DFT results

Compound  Space group  Theory  Remark  Result
CuAu₅In₂  Pmm2, #25  TM  doubtful: the k-mesh, or the interpolation on it, may be too coarse  mean density of states in a window of roughly ±0.2 eV centred on EF 0.327 states/eV per atom
BaSrCaFeO₆  F-43m, #216  PBEsol  -  mean density of states in a window of roughly ±0.2 eV centred on EF 0.384 states/eV per atom; spin polarization near EF -90.29 %; G_VRH 50.62 GPa; Hill-averaged Young's modulus 133.6 GPa; second-order elastic constant C11 245.1 GPa; second-order elastic constant C12 62.30 GPa